{"formula": "carbon-doped GaSb (F-43m) with a dopant concentration of 2.7×10²⁰ atoms/cm³ (1.56% of the gallium replaced)", "case": "periodic array of neutral dopants, at the undoped r2SCAN+rVV10 lattice, site symmetry -43m", "xc": "r2SCAN meta-GGA", "remark": "not checked against measurements", "mean bond distance between the carbon atom and its first neighbours [Å]": 2.341, "displacement Δr of C relative to the host lattice site [Å]": 0.00, "⟨dNN⟩ of the replaced atom in the pure host [Å]": 2.643}